Computed values

scalar-relativistic r2SCAN run on Rh + Lu system (two neutral atoms in free space), lowest electronic state located, positive if the negative end points away from Lu finished: electric dipole moment at an internuclear distance of 0.35 Å = -0.38 D, electric dipole moment at an internuclear distance of 0.4 Å = 2.27 D, electric dipole moment at an internuclear distance of 0.45 Å = -1.99 D, electric dipole moment at an internuclear distance of 0.5 Å = -0.23 D, electric dipole moment at an internuclear distance of 0.6 Å = 1.56 D, electric dipole moment at an internuclear distance of 0.7 Å = 4.21 D
rev-vdW-DF2//r2SCAN+rVV10 run on amorphous MoO3 with 4.1 OH/nm² (model of the native oxide on Mo), tetrakis(dimethylamido)hafnium adsorbed on a full inhibitor layer of butanethiol (bound by BuSH + OH* → C4H9S* + H2O; 4.1 per nm²), less one molecule per cell,, cell footprint 1.46 nm² (remark: not checked against measurements; one patch of a glass that a learned potential made) finished: E_ads of the molecule (negative = bound) = -0.87 eV
ωB97M-V//ωB97X-D3(BJ) run on gaseous Zn(MeCp), name: (methylcyclopentadienyl)zinc finished: E(cation//cation) − E(cation//neutral) = -0.37 eV, anion energy at the rearranged equilibrium geometry minus that at the neutral geometry = -0.55 eV
optB88-vdW//rev-vdW-DF2 run on the reaction NH* + O* → OH* + N* on Ni/Si-terminated NiSi(111) (remark: not checked against measurements) finished: energy of reaction with all species adsorbed separately = 0.68 eV
HSE06 + Boltzmann transport with a constant mean free path run on CoScB4 (Pbam, No. 55), DFT-r2SCAN optimised structure, c_0 < a_0 < b_0 (remark: the same calculation in r2SCAN missed its lab check; the mean Hall coefficient's sign depends on the scattering that is assumed) finished: ordinary R_H (B ∥ a, B → 0, 295 K) = -1.39 ×10⁻¹⁰ m³/C, low-field Hall coefficient R_0 for H ∥ b at T = 295 K = 0.706 ×10⁻¹⁰ m³/C, weak-field ordinary Hall constant at 295 K for a c-axis field (positive if hole-like) = -3.05 ×10⁻¹⁰ m³/C, 295 K ordinary Hall coeff. (low field, avg. over directions, − for electrons, + for holes) = -1.25 ×10⁻¹⁰ m³/C
TASK run on Si vacancy near the interface of SiO2 on Si(001) under 1.5% biaxial tension, 2.1 Å into Si from interface 1, 4-fold Si-coordinated site (remark: one site in one model; the defect moves or rebonds away from this site; includes a wider rearrangement of the stack; the same calculation in HSE06 missed its lab check) finished: effective correlation energy U for defect charge q = +1 = -0.07 eV
RPBE//rev-vdW-DF2 run on the reaction 2 Zn(C2H5)2(g) + MoO2I2(g) → Mo(s) + 2 Zn(C2H5)I(g) + C2H4(g) + 2 CO(g) + 3 H2(g) (remark: this method missed its lab check, putting depositions too far uphill) finished: ΔE_elec of reaction = 3.05 eV, thermodynamic driving force as ΔG of reaction at 200 °C, each gas at 1 bar = -0.81 eV, thermodynamic driving force as ΔG of reaction at 300 °C, each gas at 1 bar = -1.47 eV, thermodynamic driving force as ΔG of reaction at 400 °C, each gas at 1 bar = -2.13 eV
B2GP-PLYP-D3(BJ)//ωB97X-D3(BJ) run on gas-phase EI fragmentation pathway HCO + e⁻ → CH + O⁺ + 2e⁻ (remark: not checked against measurements) finished: thermodynamic threshold energy at 0 K = 21.90 eV
transition-state theory on r2SCAN+rVV10 run on Ru(0001) (clean surface), tricarbonyl(1,3-cyclohexadiene)ruthenium adsorbed on a full inhibitor layer of acetic acid (bound by AcOH → C2H3O2* + ½ H2; 7.6 per nm²), 1.57 nm² supercell, gas pressure 10 Pa (remark: not checked against measurements; with estimated vibrations) finished: log10 θ_mol,eq (fractional, non-reactive) at 250 °C = -10.5
LAK on r2SCAN geometries run on InGaZnO4 in the amorphous state, Zn atom (bonded to 4 O; 2.90 Å from the defect) at interstitial H (charge -1; as a hydroxyl; nearest metals Zn at 2.4 Å, Ga at 2.5 Å, Ga at 2.7 Å, Zn at 2.9 Å and Zn at 2.9 Å) (remark: such values missed their lab check; a learned potential made the glass; it may ionize in a larger cell; metals trap two of the electrons, and in HSE06 such forms are almost never as stable as charge +1) finished: electric quadrupole interaction constant C_Q(⁶⁷Zn) = 27.1 MHz
rev-vdW-DF2 run on Mn-doped stepped Ir(211) (one dopant atom on the Ir site 2.2 Å below the surface) (remark: its moment differs between functionals, so its structure may too) finished: change in the slab's magnetic moment = 2.7 μB
ωB97M-V//r2SCAN+rVV10 run on adsorbed SiH2 on TMS-capped α-cristobalite SiO2(101), 2.4 O-TMS/nm² and 2.4 OH/nm², molecular adsorption, coverage 0.61 nm⁻² (remark: not checked against measurements; distant slab atoms move, so it may depend on the cell's size; one of several forms of this termination; at best metastable, as a reacted form is lower in r2SCAN+rVV10) finished: adsorption energy, negative when adsorption is favourable = -1.05 eV
HISS run on vacant O site in amorphous Ga2O3, model 2 (180 atoms/cell) (remark: a learned potential made the glass; not checked against measurements) finished: migration energy for long-range transport measured from the global-minimum site, charge state +2 = 1.88 eV
r2SCAN+rVV10 run on W(110) (clean surface), H2 adsorbed on a full inhibitor layer of hexafluoroacetylacetone (enol) (bound by Hhfac → C5HO2F6* + ½ H2; 2.0 per nm²), cell footprint 1.48 nm² (remark: the adsorbed molecule has a nearly broken bond) finished: shortest H–W distance between the molecule and the surface (H in the molecule, W in the surface) = 1.85 Å, largest adsorption-induced H–H bond stretch in the molecule = 21 %, net Bader charge on the adsorbed molecule = -0.15 e
DFT (r2SCAN) run on 1.0×10²¹ cm⁻³ B-doped SiC (polytype 4H, P63mc, Si-site dopant fraction 2.08%), periodic array of neutral dopants, site beside 4 C (hexagonal), at the undoped r2SCAN lattice, site symmetry 3m (remark: not checked against measurements; another form is close in energy, and other methods may prefer it) finished: change in the Fermi level's distance below the VBM on including SOC (rigid bands of the undoped host holding as many holes) = 0.004 eV
vdW-DF2 run on AlMe3 adsorbed on bare WC(0001), ending in W, molecular adsorption, coverage 1.14 nm⁻² (remark: the same calculation in r2SCAN+rVV10 missed its lab check; at best metastable, as a reacted form is lower in r2SCAN+rVV10) finished: adsorption energy with respect to half a free trimethylaluminium dimer = -0.80 eV
spin-polarized r2SCAN+rVV10 on geometries relaxed without spin run on ferroelectric o-phase (Pca21) Hf0.5Zr0.5O2 (001) layer between two grounded O-terminated IrO2 (100) contacts, 8 cation planes thick, ordered alloy, rutile IrO2 strained to fit the film, abrupt single-domain model, polarization counted from cubic fluorite (remark: the same calculation in r2SCAN+rVV10 missed its lab check; includes any change in the interface's bonding) finished: Φ_n(P away from electrode) − Φ_n(P toward electrode) = 1.77 eV
transition-state theory on CCSD(T)//PBE0-D3(BJ) run on gas-phase reaction Si(OMe)3(OEt) → SiH(OMe)3 + MeCHO (remark: not checked against measurements) finished: log10 of the high-pressure-limit unimolecular rate constant k∞ in s⁻¹ at 200 °C = -22.0, log10 of the high-pressure-limit unimolecular rate constant k∞ in s⁻¹ at 300 °C = -15.8, log10 of the high-pressure-limit unimolecular rate constant k∞ in s⁻¹ at 400 °C = -11.5
HSE06 on r2SCAN+rVV10 geometries run on 5-layer stack of MoS2 in AbA CaC AcA CaC AcA stacking, stacking written from the bottom layer up, anion sites capitalized (remark: not checked against measurements) finished: calculated bandgap = 1.5 eV
a collision-limit estimate on ωB97M-V//PBE0-D3(BJ) run on gas-phase reaction SeCl(OSiMe3) → SeCl + OSiMe3 (remark: not checked against measurements) finished: common logarithm of an upper bound on the high-pressure-limit rate constant in s⁻¹ at 200 °C = -11.9, common logarithm of an upper bound on the high-pressure-limit rate constant in s⁻¹ at 300 °C = -6.6, common logarithm of an upper bound on the high-pressure-limit rate constant in s⁻¹ at 400 °C = -2.9
a collision-limit estimate on PBE0-D3(BJ) run on gas-phase reaction ZnMeI → ZnI + Me (remark: not checked against measurements) finished: common logarithm of an upper bound on the high-pressure-limit rate constant in s⁻¹ at 200 °C = -14.0, common logarithm of an upper bound on the high-pressure-limit rate constant in s⁻¹ at 300 °C = -8.4, common logarithm of an upper bound on the high-pressure-limit rate constant in s⁻¹ at 400 °C = -4.5
hybrid DFT (HSE06) run on Sc,Ta-codoped polar orthorhombic ZrO2 (Pca2₁) with 3.12% Sc and 3.12% Ta on the cation sites, zero external stress, random alloy modelled by one Zr30ScTaO64 SQS (remark: not checked against measurements) finished: a-axis length = 5.263 Å, lattice constant b = 5.050 Å, cell parameter c = 5.077 Å
rev-vdW-DF2 run on CH2CCHCCH2 adsorbate on the aluminum-terminated (001) face of θ-CuAl2 finished: q_ads (Bader) = -3.15 e, adsorption-induced work function change at a coverage of one adsorbate per 1.46 nm² = 0.07 eV, maximum harmonic vibrational wavenumber of the adsorbate = 2959 cm-1
B2GP-PLYP-D3(BJ)//ωB97X-D3(BJ) run on ionizing electron collision that splits a free NBr molecule to give Br + N⁺ + 2e (remark: not checked against measurements) finished: thermodynamic threshold energy at 0 K = 16.54 eV
r2SCAN-D4//ωB97X-D3(BJ) run on gas-phase dissociative ionization e⁻ + SiCl2(NMe2) → SiCl2⁺ + NMe2 + 2 e⁻ (remark: not checked against measurements) finished: thermodynamic threshold energy at 0 K = 11.66 eV
PBEsol ΔSCF on r2SCAN+rVV10 geometries run on bare Rh(111) slab, Cl atom (in Cl4Nb; bonded to Nb) of reacted NbCl5 (split into Cl4Nb (on Rh) and Cl (on Rh)), areal coverage of 1.01 per square nanometer (remark: not checked against measurements; other products may be lower) finished: Cl 2p3/2 binding energy shift relative to the average over inequivalent Cl atoms bonded to Nb in gas-phase NbCl5, with the adsorbate-free surface's work function added = -2.49 eV
ωB97M-V without VV10//ωB97X-D3(BJ) run on gaseous Rh(Me-amd), name: (N,N'-dimethylacetamidinato)rhodium (remark: not checked against measurements; a ground state's spin is unsure) finished: orientationally averaged static electronic polarizability = 15.4 Å³
rev-vdW-DF2 run on surface reaction CH3N(CH2)CH2CHN(CH3)CH3_ads → CH3N(CH2)CH2CHN(CH2)CH3_ads + H_ads on CoSi(100), Co/Si termination (remark: not checked against measurements) finished: energy of reaction with all species adsorbed separately = 0.41 eV
r2SCAN+rVV10 run on Te-doped polar orthorhombic Hf0.5Zr0.5O2 (Pca2₁) with Te on 3.12% of cation sites, zero stress, one Zr16Hf15TeO64 SQS supercell, coherent switching path through the t-phase finished: volume per cation site at the transition state = 33.83 Å³, calculated bandgap (at the transition state) = 3.9 eV
DFT (LDA) run on perovskite SrTiO3, (111) film at +0.5% biaxial strain, space group Cc, pseudocubic axes a ≤ b ≤ c, single domain at 0 K and fixed strain (remark: the same calculation in r2SCAN+rVV10 missed its lab check; a very soft mode makes the permittivity uncertain normal to the film; functionals disagree over twofold along one direction; functionals disagree on how polar it is; the cell is polar, so this may be a frozen ferroelectric's response; omits the quantum motion that keeps real SrTiO3 non-polar) finished: lowest principal static k-value = 630, principal static dielectric constant ε_2 (ε_1 ≤ ε_2 ≤ ε_3) = 1090, largest principal component of the total (electronic + ionic) static dielectric tensor = 1220
DFT (PBEsol) run on C atom at the coherent Ir/Ru interface with Ir(111) ∥ Ru(0001), one impurity atom per 0.77 nm², near-coincidence match of 1:1 surface cells, in-plane rotation 0°, misfit accommodated by straining the ruthenium 0.5% and 0.5% (remark: not checked against measurements; an idealized interface, with no sites tried inside the Ru) finished: minimum segregation energy over all sites, relative to an interstitial site in bulk Ir (negative if bound) = -0.47 eV
DFT (PBEsol) run on Al,Nb-codoped polar orthorhombic HfO2 (Pca2₁) with 12.5% Al and 12.5% Nb on the cation sites, zero external stress, random alloy modelled by one Hf24Al4Nb4O64 SQS (remark: not checked against measurements) finished: direction-averaged optical permittivity = 5.19